formula, space group, system, functional, mean nearest-neighbour (NN) spacing [Å], height difference between the highest and lowest nuclei in the film [Å], min. internuclear distance [Å]
(110) MoRuAl surface, I4mm, 6.2 Å thin film, DFT (r2SCAN), 2.544, 4.484, 2.508
Mg2CdS2Se, Cmc21, "(010) surface, 7.1 Å film", hybrid DFT (HSE06), 2.417, 5.229, 2.332
(100) Sr₃AsBi surface, Pmmn, 4.8 Å thin film, hybrid DFT (HSE06), 3.121, 3.805, 3.002
(100) WRh₂Cu surface, I4/mmm, 7.7 Å thin film, DFT (r2SCAN), 2.567, 5.859, 2.515